Simulation summary

## hydrogen interstitial near the heterointerface of an amorphous HfO2 film on amorphous In3GaZn2O8, d = 6.3 Å from interface 1 into a-In3GaZn2O8, bonding: 1 O (q = +1), 2 In (q = -1)
DFT-r2SCAN results
remark: one site in one model; one charge is only metastable; its depth differs with its charge; the same calculation in HSE06 missed its lab check
+1/-1 CTL referenced to the VBM of amorphous In3GaZn2O8: 2.26 eV